Relaxed structures from a DFT study of Pd at the Σ5 (001) twist grain boundary in bcc Mo

They can include metastable forms and reference structures, such as a clean host or a free molecule. Learned potentials proposed many of the starting structures, and made any amorphous part.

A periodic cell (Mo163Pd), relaxed in r2SCAN with the first 32 atoms held:
164
Lattice="9.9636 0 0 0 9.9636 0 -1.9842 1.9842 26.1971" pbc="T T T"
Mo 8.542 0.077 0
Mo 5.398 1.915 0
Mo 3.56 5.059 0
Mo 0.416 6.897 0
Mo 2.547 2.244 0.391
Mo 6.412 4.729 0.389
Mo 7.529 7.226 0.391
Mo 1.431 9.711 0.389
Mo 3.637 0.346 1.726
Mo 0.344 1.646 1.73
Mo 8.619 5.328 1.726
Mo 5.326 6.629 1.73
Mo 7.367 2.426 1.924
Mo 4.48 3.487 1.946
Mo 1.596 4.55 1.923
Mo 2.384 7.408 1.924
Mo 9.462 8.469 1.946
Mo 6.578 9.532 1.923
Mo 4.986 2.981 24.251
Mo 1.066 5.079 24.274
Mo 3.925 5.868 24.273
Mo 0.004 7.963 24.251
Mo 6.049 10.062 24.274
Mo -1.057 10.85 24.273
Mo 1.845 2.138 24.471
Mo -1.837 3.827 24.467
Mo 6.827 7.12 24.471
Mo 3.145 8.81 24.467
Mo 6.228 4.914 25.808
Mo -1.239 6.03 25.807
Mo 1.246 9.896 25.808
Mo 3.743 11.012 25.807
Mo 8.485 0.493 3.418
Mo 5.455 1.497 3.414
Mo 2.482 2.452 3.4
Mo 9.462 3.485 3.409
Mo 6.477 4.521 3.397
Mo 3.504 5.476 3.418
Mo 0.473 6.477 3.413
Mo 7.464 7.433 3.401
Mo 4.479 8.467 3.408
Mo 1.495 9.502 3.396
Mo 3.483 0.487 4.945
Mo 0.489 1.504 4.945
Mo 8.466 5.468 4.947
Mo 5.472 6.485 4.941
Mo 7.464 2.488 4.983
Mo 4.481 3.484 5.001
Mo 1.494 4.48 4.99
Mo 2.483 7.47 4.997
Mo 9.462 8.465 4.998
Mo 6.475 9.464 4.995
Mo 5.47 1.49 6.549
Mo 9.461 3.487 6.545
Mo 6.464 4.485 6.543
Mo 0.489 6.474 6.548
Mo 4.48 8.464 6.54
Mo 1.487 9.466 6.54
Mo 2.484 2.489 6.554
Mo 3.482 5.474 6.559
Mo 7.467 7.471 6.555
Mo 8.467 10.456 6.56
Mo 0.484 1.501 8.085
Mo 7.467 2.486 8.102
Mo 1.482 4.486 8.149
Mo 8.445 5.474 8.096
Mo 5.467 6.476 8.093
Mo 2.489 7.467 8.136
Mo 3.477 10.453 8.105
Mo 4.48 3.461 8.15
Mo -0.502 8.459 8.157
Mo 6.477 9.472 8.15
Mo 4.517 8.48 9.642
Mo 5.46 1.488 9.674
Mo 2.492 2.507 9.721
Mo -0.487 3.483 9.682
Mo 6.442 4.489 9.679
Mo 3.454 5.4 9.701
Mo 0.461 6.467 9.652
Mo 7.478 7.515 9.726
Mo 1.453 9.471 9.66
Mo 8.448 10.406 9.719
Mo 0.488 1.499 11.136
Mo 5.426 6.478 11.139
Mo 7.562 2.55 11.159
Mo 8.337 5.408 11.177
Pd 2.576 7.515 11.167
Mo 3.342 10.32 11.191
Mo 4.659 3.304 11.387
Mo 1.32 4.688 11.373
Mo -0.247 8.303 11.385
Mo 6.243 9.625 11.393
Mo 2.428 2.758 12.676
Mo 3.538 5.224 12.692
Mo 7.446 7.727 12.66
Mo 8.492 10.193 12.674
Mo -0.39 3.018 13.102
Mo 6.382 4.95 13.111
Mo 1.272 10.022 13.226
Mo 4.793 7.912 13.285
Mo 6.745 2.062 13.478
Mo -0.731 5.918 13.473
Mo 1.803 7.067 13.528
Mo 4.197 10.912 13.464
Mo 4.854 3.12 14.83
Mo 1.16 4.864 14.811
Mo -0.098 8.09 14.821
Mo 6.106 9.829 14.812
Mo 1.945 1.911 15.023
Mo 7.994 3.985 15.025
Mo 4.068 6.053 15.039
Mo 6.965 6.881 15.028
Mo 3.007 8.971 14.985
Mo -0.938 11.046 15.018
Mo 6.951 1.99 16.494
Mo 0.005 3.001 16.507
Mo 3.003 3.982 16.504
Mo 6.007 4.959 16.512
Mo -0.943 5.976 16.506
Mo 1.982 6.973 16.506
Mo 4.992 7.982 16.521
Mo 7.981 8.966 16.496
Mo 1.015 9.943 16.517
Mo 4.032 10.953 16.496
Mo 4.984 2.983 18.043
Mo 1.017 4.975 18.045
Mo 0.002 7.972 18.042
Mo 6.003 9.956 18.042
Mo 2.005 1.983 18.093
Mo 7.983 3.976 18.096
Mo 4.001 5.976 18.093
Mo 6.99 6.964 18.093
Mo 3.004 8.963 18.085
Mo -0.981 10.958 18.081
Mo 6.981 1.988 19.64
Mo 0.009 2.986 19.649
Mo 2.999 3.977 19.645
Mo -0.983 5.975 19.65
Mo 2.002 6.973 19.642
Mo 7.982 8.959 19.642
Mo 3.995 10.955 19.646
Mo 5.994 4.974 19.654
Mo 4.992 7.968 19.654
Mo 1.01 9.956 19.656
Mo 1.993 1.988 21.25
Mo 4.992 2.984 21.195
Mo 1.006 4.981 21.202
Mo 3.994 5.969 21.211
Mo 6.975 6.97 21.25
Mo 0.008 7.966 21.195
Mo 5.988 9.963 21.201
Mo -0.987 10.951 21.207
Mo 7.991 3.977 21.251
Mo 3.009 8.959 21.25
Mo 6.979 2.007 22.781
Mo 0.007 2.984 22.788
Mo 2.999 3.957 22.785
Mo 6.023 4.981 22.8
Mo -1.026 5.967 22.798
Mo 1.997 6.988 22.779
Mo 4.988 7.965 22.789
Mo 7.981 8.94 22.784
Mo 1.042 9.962 22.801
Mo 3.955 10.949 22.797

A periodic cell (Mo163Pd), relaxed in r2SCAN with the first 32 atoms held:
164
Lattice="9.9636 0 0 0 9.9636 0 -1.9842 1.9842 26.1971" pbc="T T T"
Mo 8.542 0.077 0
Mo 5.398 1.915 0
Mo 3.56 5.059 0
Mo 0.416 6.897 0
Mo 2.547 2.244 0.391
Mo 6.412 4.729 0.389
Mo 7.529 7.226 0.391
Mo 1.431 9.711 0.389
Mo 3.637 0.346 1.726
Mo 0.344 1.646 1.73
Mo 8.619 5.328 1.726
Mo 5.326 6.629 1.73
Mo 7.367 2.426 1.924
Mo 4.48 3.487 1.946
Mo 1.596 4.55 1.923
Mo 2.384 7.408 1.924
Mo 9.462 8.469 1.946
Mo 6.578 9.532 1.923
Mo 4.986 2.981 24.251
Mo 1.066 5.079 24.274
Mo 3.925 5.868 24.273
Mo 0.004 7.963 24.251
Mo 6.049 10.062 24.274
Mo -1.057 10.85 24.273
Mo 1.845 2.138 24.471
Mo -1.837 3.827 24.467
Mo 6.827 7.12 24.471
Mo 3.145 8.81 24.467
Mo 6.228 4.914 25.808
Mo -1.239 6.03 25.807
Mo 1.246 9.896 25.808
Mo 3.743 11.012 25.807
Mo 8.489 0.495 3.42
Mo 5.458 1.497 3.412
Mo 2.486 2.453 3.399
Mo 9.465 3.487 3.41
Mo 6.48 4.522 3.396
Mo 3.507 5.477 3.419
Mo 0.478 6.479 3.414
Mo 7.468 7.436 3.4
Mo 4.483 8.469 3.409
Mo 1.5 9.503 3.395
Mo 0.498 1.505 4.941
Mo 8.472 5.468 4.944
Mo 5.48 6.486 4.944
Mo 3.491 0.489 4.957
Mo 7.471 2.489 4.987
Mo 4.488 3.486 4.997
Mo 1.5 4.483 4.994
Mo 2.49 7.473 4.985
Mo 9.47 8.466 5.003
Mo 6.483 9.464 4.991
Mo 5.48 1.493 6.548
Mo -0.489 3.485 6.548
Mo 6.478 4.483 6.539
Mo 0.501 6.479 6.55
Mo 4.489 8.467 6.545
Mo 1.496 9.47 6.536
Mo 2.497 2.489 6.55
Mo 3.494 5.474 6.561
Mo 7.475 7.471 6.552
Mo 8.475 10.456 6.562
Mo 0.506 1.491 8.092
Mo 7.493 2.491 8.103
Mo 1.496 4.502 8.149
Mo 8.47 5.48 8.096
Mo 5.488 6.466 8.086
Mo 2.498 7.476 8.112
Mo 3.486 10.462 8.13
Mo 4.495 3.476 8.151
Mo -0.5 8.456 8.153
Mo 6.48 9.468 8.155
Mo 1.46 9.449 9.637
Mo 5.515 1.5 9.653
Mo 2.521 2.563 9.696
Mo -0.464 3.476 9.685
Mo 6.465 4.481 9.675
Mo 3.485 5.457 9.722
Mo 0.517 6.478 9.678
Mo 7.492 7.521 9.715
Mo 4.526 8.457 9.669
Mo 8.462 10.412 9.729
Mo 0.553 1.487 11.14
Mo 5.49 6.464 11.137
Mo 7.6 2.554 11.173
Mo 8.377 5.413 11.163
Mo 2.632 7.604 11.188
Pd 3.399 10.413 11.17
Mo 4.649 3.28 11.366
Mo 1.324 4.659 11.388
Mo -0.272 8.307 11.388
Mo 6.231 9.62 11.385
Mo 2.438 2.74 12.694
Mo 3.552 5.208 12.681
Mo 7.449 7.731 12.678
Mo 8.494 10.204 12.665
Mo -0.406 3.02 13.107
Mo 6.385 4.935 13.091
Mo 4.705 7.91 13.219
Mo 1.184 10.015 13.29
Mo 6.711 2.048 13.473
Mo -0.758 5.902 13.482
Mo 1.785 7.017 13.462
Mo 4.181 10.863 13.53
Mo 4.821 3.099 14.815
Mo 1.133 4.839 14.825
Mo -0.125 8.097 14.816
Mo 6.082 9.832 14.816
Mo 1.914 1.907 15.039
Mo 7.954 3.979 15.028
Mo 4.041 6.051 15.022
Mo 6.92 6.876 15.019
Mo 2.977 8.956 14.985
Mo -0.983 11.044 15.03
Mo 6.926 1.986 16.502
Mo -0.024 3.003 16.509
Mo 2.98 3.98 16.506
Mo 5.978 4.96 16.514
Mo -0.967 5.972 16.499
Mo 1.951 6.972 16.491
Mo 4.968 7.983 16.512
Mo 7.965 8.958 16.497
Mo 0.991 9.944 16.527
Mo 4.002 10.953 16.509
Mo 4.965 2.986 18.042
Mo 0.998 4.979 18.045
Mo -0.021 7.97 18.04
Mo 5.98 9.954 18.046
Mo 1.985 1.982 18.101
Mo 7.964 3.981 18.097
Mo 3.98 5.974 18.085
Mo 6.967 6.964 18.089
Mo 2.98 8.957 18.086
Mo -1.004 10.957 18.085
Mo 6.966 1.987 19.642
Mo -0.006 2.984 19.649
Mo 2.985 3.975 19.645
Mo -0.999 5.973 19.649
Mo 1.987 6.97 19.637
Mo 7.967 8.958 19.643
Mo 5.979 4.973 19.656
Mo 4.977 7.966 19.651
Mo 0.996 9.953 19.66
Mo 3.98 10.951 19.65
Mo 4.979 2.983 21.195
Mo 0.995 4.98 21.202
Mo 3.982 5.968 21.209
Mo 6.963 6.969 21.247
Mo -0.003 7.965 21.194
Mo 5.977 9.962 21.203
Mo -0.999 10.95 21.21
Mo 1.982 1.987 21.251
Mo 7.98 3.976 21.252
Mo 2.999 8.957 21.25
Mo 6.973 2.006 22.78
Mo 0.002 2.982 22.789
Mo 2.994 3.957 22.785
Mo 6.018 4.979 22.801
Mo -1.032 5.966 22.799
Mo 1.991 6.987 22.779
Mo 4.983 7.963 22.789
Mo 7.975 8.938 22.785
Mo 1.036 9.961 22.801
Mo 3.949 10.947 22.797

A periodic cell (Mo163Pd), relaxed in r2SCAN with the first 32 atoms held:
164
Lattice="9.9636 0 0 0 9.9636 0 -1.9842 1.9842 26.1971" pbc="T T T"
Mo 8.542 0.077 0
Mo 5.398 1.915 0
Mo 3.56 5.059 0
Mo 0.416 6.897 0
Mo 2.547 2.244 0.391
Mo 6.412 4.729 0.389
Mo 7.529 7.226 0.391
Mo 1.431 9.711 0.389
Mo 3.637 0.346 1.726
Mo 0.344 1.646 1.73
Mo 8.619 5.328 1.726
Mo 5.326 6.629 1.73
Mo 7.367 2.426 1.924
Mo 4.48 3.487 1.946
Mo 1.596 4.55 1.923
Mo 2.384 7.408 1.924
Mo 9.462 8.469 1.946
Mo 6.578 9.532 1.923
Mo 4.986 2.981 24.251
Mo 1.066 5.079 24.274
Mo 3.925 5.868 24.273
Mo 0.004 7.963 24.251
Mo 6.049 10.062 24.274
Mo -1.057 10.85 24.273
Mo 1.845 2.138 24.471
Mo -1.837 3.827 24.467
Mo 6.827 7.12 24.471
Mo 3.145 8.81 24.467
Mo 6.228 4.914 25.808
Mo -1.239 6.03 25.807
Mo 1.246 9.896 25.808
Mo 3.743 11.012 25.807
Mo 8.485 0.496 3.419
Mo 5.453 1.498 3.412
Mo 2.48 2.455 3.402
Mo 9.46 3.487 3.408
Mo 6.475 4.523 3.396
Mo 3.503 5.477 3.418
Mo 0.472 6.481 3.413
Mo 7.461 7.437 3.397
Mo 4.476 8.47 3.411
Mo 1.496 9.506 3.395
Mo 0.49 1.507 4.949
Mo 8.464 5.471 4.944
Mo 5.471 6.489 4.948
Mo 3.482 0.49 4.952
Mo 7.462 2.492 4.987
Mo 4.477 3.486 5.003
Mo 1.494 4.484 4.992
Mo 2.482 7.475 4.987
Mo 9.461 8.47 5.002
Mo 6.474 9.468 4.995
Mo 9.46 3.488 6.543
Mo 6.464 4.491 6.541
Mo 0.485 6.48 6.55
Mo 7.462 7.478 6.545
Mo 1.485 9.473 6.539
Mo 8.464 0.496 6.56
Mo 5.469 1.497 6.552
Mo 2.483 2.493 6.561
Mo 3.479 5.48 6.558
Mo 4.477 8.471 6.55
Mo 0.489 1.502 8.116
Mo 7.469 2.496 8.111
Mo 8.456 5.486 8.1
Mo 5.466 6.479 8.104
Mo 2.485 7.48 8.114
Mo 3.471 10.468 8.12
Mo 4.473 3.48 8.159
Mo 1.485 4.494 8.151
Mo -0.507 8.468 8.154
Mo 6.462 9.476 8.156
Mo 5.467 1.505 9.685
Mo 2.481 2.55 9.728
Mo -0.486 3.493 9.682
Mo 6.449 4.496 9.675
Mo 3.47 5.447 9.706
Mo 0.485 6.495 9.673
Mo 7.463 7.514 9.689
Mo 4.494 8.461 9.692
Mo 1.458 9.485 9.683
Mo 8.445 10.43 9.699
Mo 0.479 1.48 11.191
Mo 7.562 2.563 11.171
Mo 8.359 5.436 11.168
Mo 5.447 6.451 11.184
Mo 2.58 7.538 11.183
Mo 3.361 10.401 11.211
Mo 1.326 4.68 11.349
Mo 4.653 3.308 11.377
Mo -0.362 8.325 11.379
Mo 6.312 9.621 11.383
Pd 2.365 2.692 12.688
Mo 3.523 5.192 12.71
Mo 7.393 7.707 12.702
Mo 8.521 10.231 12.709
Mo -0.517 3.199 12.986
Mo 6.465 4.831 13.034
Mo 1.487 9.806 13.029
Mo 4.533 8.048 13.093
Mo 6.736 2.044 13.503
Mo -0.742 5.939 13.507
Mo 1.74 6.993 13.495
Mo 4.269 10.867 13.502
Mo 4.849 3.153 14.823
Mo 1.165 4.766 14.797
Mo -0.152 8.155 14.797
Mo 6.149 9.784 14.816
Mo 4.063 6.071 14.991
Mo 6.917 6.867 15.024
Mo 3.01 8.953 15.042
Mo -0.907 11.06 15.015
Mo 1.986 1.89 15.055
Mo 7.982 3.979 15.053
Mo 6.95 1.977 16.488
Mo 0.029 2.985 16.501
Mo 3.008 3.978 16.515
Mo 5.992 4.955 16.515
Mo -0.94 5.975 16.485
Mo 1.962 6.949 16.475
Mo 4.988 7.977 16.509
Mo 7.987 8.964 16.514
Mo 1.022 9.942 16.506
Mo 4.021 10.962 16.5
Mo 4.985 2.984 18.044
Mo 1.016 4.966 18.036
Mo -0.001 7.962 18.03
Mo 6 9.952 18.038
Mo 2.007 1.975 18.103
Mo 7.985 3.973 18.097
Mo 3.997 5.971 18.078
Mo 6.987 6.957 18.089
Mo 2.999 8.954 18.097
Mo -0.981 10.954 18.082
Mo 6.982 1.985 19.637
Mo 0.011 2.981 19.647
Mo 3.002 3.972 19.645
Mo -0.984 5.971 19.641
Mo 2 6.965 19.633
Mo 4.992 7.963 19.648
Mo 7.981 8.954 19.642
Mo 3.997 10.948 19.649
Mo 5.995 4.97 19.653
Mo 1.008 9.947 19.651
Mo 4.991 2.98 21.195
Mo 1.006 4.978 21.198
Mo 3.993 5.966 21.208
Mo 6.976 6.967 21.247
Mo 0.01 7.962 21.192
Mo 5.987 9.959 21.201
Mo -0.988 10.946 21.207
Mo 1.992 1.984 21.253
Mo 7.991 3.972 21.252
Mo 3.009 8.954 21.251
Mo 6.979 2.005 22.778
Mo 0.007 2.982 22.787
Mo 2.999 3.957 22.783
Mo 6.024 4.979 22.799
Mo -1.027 5.966 22.794
Mo 1.996 6.986 22.776
Mo 4.988 7.963 22.786
Mo 7.981 8.938 22.781
Mo 1.041 9.96 22.798
Mo 3.955 10.947 22.797

A periodic cell (Mo163Pd), relaxed in r2SCAN with the first 32 atoms held:
164
Lattice="9.9636 0 0 0 9.9636 0 -1.9842 1.9842 26.1971" pbc="T T T"
Mo 8.542 0.077 0
Mo 5.398 1.915 0
Mo 3.56 5.059 0
Mo 0.416 6.897 0
Mo 2.547 2.244 0.391
Mo 6.412 4.729 0.389
Mo 7.529 7.226 0.391
Mo 1.431 9.711 0.389
Mo 3.637 0.346 1.726
Mo 0.344 1.646 1.73
Mo 8.619 5.328 1.726
Mo 5.326 6.629 1.73
Mo 7.367 2.426 1.924
Mo 4.48 3.487 1.946
Mo 1.596 4.55 1.923
Mo 2.384 7.408 1.924
Mo 9.462 8.469 1.946
Mo 6.578 9.532 1.923
Mo 4.986 2.981 24.251
Mo 1.066 5.079 24.274
Mo 3.925 5.868 24.273
Mo 0.004 7.963 24.251
Mo 6.049 10.062 24.274
Mo -1.057 10.85 24.273
Mo 1.845 2.138 24.471
Mo -1.837 3.827 24.467
Mo 6.827 7.12 24.471
Mo 3.145 8.81 24.467
Mo 6.228 4.914 25.808
Mo -1.239 6.03 25.807
Mo 1.246 9.896 25.808
Mo 3.743 11.012 25.807
Mo 8.491 0.492 3.416
Mo 5.459 1.494 3.413
Mo 2.486 2.451 3.4
Mo 9.467 3.485 3.41
Mo 6.482 4.52 3.394
Mo 3.508 5.475 3.42
Mo 0.478 6.478 3.413
Mo 7.468 7.432 3.4
Mo 4.483 8.465 3.408
Mo 1.502 9.5 3.397
Mo 3.491 0.485 4.948
Mo 0.499 1.501 4.947
Mo 8.474 5.466 4.948
Mo 5.479 6.483 4.95
Mo 7.473 2.488 4.984
Mo 4.488 3.483 5
Mo 1.503 4.48 4.995
Mo 2.492 7.468 4.993
Mo 9.472 8.463 5.003
Mo 6.483 9.461 4.995
Mo 2.499 2.484 6.55
Mo -0.488 3.48 6.546
Mo 6.48 4.482 6.538
Mo 4.492 8.462 6.544
Mo 1.499 9.464 6.545
Mo 5.485 1.489 6.55
Mo 3.496 5.471 6.569
Mo 0.501 6.472 6.552
Mo 7.479 7.468 6.552
Mo 8.48 10.45 6.554
Mo 0.506 1.49 8.104
Mo 7.482 2.482 8.106
Mo 8.469 5.472 8.105
Mo 5.483 6.467 8.115
Mo 2.503 7.463 8.127
Mo 3.489 10.452 8.108
Mo 4.492 3.472 8.152
Mo 1.505 4.486 8.158
Mo -0.485 8.453 8.158
Mo 6.486 9.463 8.152
Mo 5.493 1.472 9.674
Mo 2.507 2.518 9.702
Mo -0.47 3.47 9.68
Mo 6.465 4.473 9.676
Mo 3.498 5.415 9.733
Mo 0.513 6.462 9.687
Mo 7.497 7.499 9.694
Mo 4.521 8.445 9.687
Mo 1.486 9.469 9.687
Mo 8.479 10.414 9.693
Mo 0.532 1.515 11.184
Mo 7.581 2.527 11.166
Mo 8.382 5.402 11.172
Mo 5.501 6.487 11.19
Mo 2.618 7.528 11.21
Mo 3.398 10.391 11.187
Mo 4.651 3.287 11.346
Mo 1.33 4.655 11.381
Mo -0.332 8.309 11.381
Mo 6.342 9.603 11.381
Mo 2.457 2.772 12.71
Pd 3.619 5.276 12.692
Mo 7.424 7.696 12.706
Mo 8.552 10.223 12.705
Mo -0.487 3.138 13.03
Mo 6.502 4.761 12.978
Mo 4.492 8.123 13.027
Mo 1.451 9.881 13.094
Mo 6.725 2.027 13.508
Mo -0.752 5.923 13.507
Mo 1.711 7.061 13.499
Mo 4.247 10.936 13.501
Mo 4.817 3.202 14.798
Mo 1.137 4.806 14.816
Mo -0.165 8.146 14.819
Mo 6.141 9.765 14.788
Mo 1.921 1.892 14.992
Mo 6.889 6.866 15.014
Mo 2.976 8.976 15.042
Mo -0.933 11.059 15.025
Mo 7.965 3.986 15.053
Mo 3.998 6.076 15.058
Mo 6.924 1.988 16.48
Mo -0.007 3.009 16.51
Mo 2.977 3.984 16.516
Mo 5.955 4.979 16.507
Mo -0.966 5.986 16.491
Mo 1.963 6.963 16.496
Mo 4.963 7.985 16.502
Mo 7.962 8.963 16.516
Mo 0.997 9.95 16.514
Mo 4.024 10.976 16.478
Mo 4.968 2.998 18.032
Mo 0.998 4.981 18.048
Mo -0.017 7.975 18.035
Mo 5.984 9.965 18.032
Mo 1.989 1.989 18.085
Mo 7.964 3.987 18.097
Mo 3.978 5.984 18.097
Mo 6.966 6.969 18.09
Mo 2.986 8.969 18.097
Mo -1.001 10.967 18.081
Mo 6.966 1.993 19.632
Mo -0.006 2.99 19.647
Mo 2.985 3.982 19.646
Mo -1 5.979 19.645
Mo 1.986 6.978 19.639
Mo 4.981 7.977 19.646
Mo 7.97 8.965 19.643
Mo 3.983 10.961 19.641
Mo 5.978 4.978 19.654
Mo 0.997 9.961 19.655
Mo 1.983 1.991 21.248
Mo 4.98 2.988 21.191
Mo 0.995 4.985 21.202
Mo 3.984 5.973 21.213
Mo 6.964 6.974 21.247
Mo -0.001 7.97 21.193
Mo 5.976 9.967 21.199
Mo -1 10.954 21.206
Mo 7.98 3.98 21.252
Mo 2.999 8.962 21.251
Mo 6.973 2.008 22.776
Mo 0.001 2.984 22.786
Mo 2.993 3.958 22.783
Mo 6.017 4.982 22.799
Mo -1.033 5.968 22.796
Mo 1.992 6.99 22.778
Mo 4.984 7.967 22.786
Mo 7.976 8.941 22.782
Mo 1.036 9.964 22.798
Mo 3.95 10.95 22.795

A periodic cell (Mo163Pd), relaxed in r2SCAN with the first 32 atoms held:
164
Lattice="9.9636 0 0 0 9.9636 0 -1.9842 1.9842 26.1971" pbc="T T T"
Mo 8.542 0.077 0
Mo 5.398 1.915 0
Mo 3.56 5.059 0
Mo 0.416 6.897 0
Mo 2.547 2.244 0.391
Mo 6.412 4.729 0.389
Mo 7.529 7.226 0.391
Mo 1.431 9.711 0.389
Mo 3.637 0.346 1.726
Mo 0.344 1.646 1.73
Mo 8.619 5.328 1.726
Mo 5.326 6.629 1.73
Mo 7.367 2.426 1.924
Mo 4.48 3.487 1.946
Mo 1.596 4.55 1.923
Mo 2.384 7.408 1.924
Mo 9.462 8.469 1.946
Mo 6.578 9.532 1.923
Mo 4.986 2.981 24.251
Mo 1.066 5.079 24.274
Mo 3.925 5.868 24.273
Mo 0.004 7.963 24.251
Mo 6.049 10.062 24.274
Mo -1.057 10.85 24.273
Mo 1.845 2.138 24.471
Mo -1.837 3.827 24.467
Mo 6.827 7.12 24.471
Mo 3.145 8.81 24.467
Mo 6.228 4.914 25.808
Mo -1.239 6.03 25.807
Mo 1.246 9.896 25.808
Mo 3.743 11.012 25.807
Mo 8.489 0.49 3.421
Mo 5.458 1.493 3.412
Mo 2.483 2.448 3.401
Mo 9.464 3.483 3.411
Mo 6.48 4.517 3.397
Mo 3.505 5.472 3.42
Mo 0.476 6.476 3.415
Mo 7.467 7.428 3.4
Mo 4.482 8.464 3.411
Mo 1.497 9.498 3.398
Mo 3.487 0.48 4.945
Mo 5.477 6.478 4.942
Mo 0.494 1.497 4.951
Mo 7.469 2.483 4.986
Mo 4.481 3.478 5.001
Mo 1.496 4.474 4.994
Mo 8.47 5.462 4.952
Mo 2.488 7.461 4.99
Mo 9.469 8.46 5.002
Mo 6.483 9.455 4.995
Mo 5.477 1.483 6.541
Mo 9.467 3.473 6.549
Mo 6.472 4.474 6.541
Mo 7.475 7.459 6.549
Mo 4.488 8.456 6.543
Mo 1.493 9.457 6.548
Mo 2.491 2.478 6.552
Mo 3.486 5.467 6.559
Mo 0.493 6.465 6.553
Mo 8.474 10.443 6.562
Mo 0.49 1.478 8.104
Mo 7.472 2.468 8.11
Mo 4.481 3.462 8.149
Mo 1.489 4.477 8.15
Mo 8.46 5.47 8.111
Mo 5.48 6.463 8.091
Mo 2.504 7.46 8.115
Mo 6.482 9.453 8.143
Mo 3.488 10.447 8.101
Mo -0.489 8.44 8.161
Mo 5.475 1.479 9.638
Mo 2.488 2.511 9.706
Mo -0.491 3.457 9.693
Mo 6.454 4.46 9.672
Mo 3.477 5.414 9.705
Mo 0.504 6.461 9.68
Mo 7.494 7.488 9.717
Mo 4.542 8.46 9.68
Mo 1.487 9.448 9.684
Mo 8.457 10.374 9.734
Mo 5.473 6.434 11.127
Mo 0.487 1.47 11.154
Mo 7.548 2.516 11.168
Mo 8.356 5.374 11.181
Mo 2.633 7.528 11.166
Mo 3.37 10.391 11.167
Mo 4.663 3.299 11.372
Mo 1.317 4.641 11.376
Mo -0.299 8.269 11.389
Pd 6.101 9.932 11.72
Mo 7.357 7.742 12.627
Mo 2.426 2.753 12.698
Mo 3.544 5.205 12.707
Mo 8.552 10.194 12.69
Mo -0.371 3.008 13.137
Mo 6.351 4.974 13.14
Mo 4.589 7.997 13.122
Mo 1.407 9.919 13.129
Mo 6.752 2.098 13.517
Mo -0.775 5.938 13.459
Mo 1.765 7.047 13.471
Mo 4.19 10.934 13.508
Mo 4.84 3.141 14.843
Mo 1.128 4.864 14.818
Mo -0.127 8.109 14.824
Mo 6.109 9.852 14.838
Mo 1.925 1.911 15.031
Mo 7.982 4.011 15.026
Mo 4.051 6.084 15.025
Mo 6.935 6.921 14.968
Mo 3 8.972 15.031
Mo -0.941 11.055 15.004
Mo 6.941 2.003 16.501
Mo -0.004 3.019 16.506
Mo 2.99 3.997 16.502
Mo 5.992 4.981 16.508
Mo -0.955 5.994 16.493
Mo 1.962 6.978 16.495
Mo 4.984 8.003 16.508
Mo 7.973 8.979 16.486
Mo 1.002 9.949 16.51
Mo 4.021 10.972 16.507
Mo 4.975 3.003 18.045
Mo 1.008 4.989 18.044
Mo -0.007 7.98 18.04
Mo 5.991 9.972 18.045
Mo 1.994 1.996 18.094
Mo 7.975 3.995 18.092
Mo 3.991 5.987 18.084
Mo 6.978 6.979 18.081
Mo 2.992 8.973 18.098
Mo -0.992 10.97 18.081
Mo 6.975 2 19.639
Mo 0.002 2.995 19.648
Mo 2.993 3.986 19.642
Mo -0.993 5.982 19.645
Mo 1.994 6.98 19.638
Mo 4.986 7.976 19.649
Mo 7.975 8.968 19.638
Mo 3.989 10.963 19.648
Mo 5.986 4.983 19.652
Mo 1.003 9.965 19.655
Mo 1.987 1.994 21.25
Mo 4.986 2.992 21.195
Mo 1 4.988 21.2
Mo 3.989 5.976 21.209
Mo 6.97 6.977 21.246
Mo 0.004 7.973 21.194
Mo 5.982 9.97 21.202
Mo -0.993 10.957 21.207
Mo 7.986 3.983 21.25
Mo 3.004 8.964 21.251
Mo 6.976 2.01 22.779
Mo 0.004 2.986 22.787
Mo 2.997 3.96 22.784
Mo 6.021 4.985 22.799
Mo -1.029 5.97 22.796
Mo 1.995 6.991 22.779
Mo 4.987 7.969 22.788
Mo 7.979 8.943 22.782
Mo 1.038 9.965 22.8
Mo 3.952 10.951 22.796
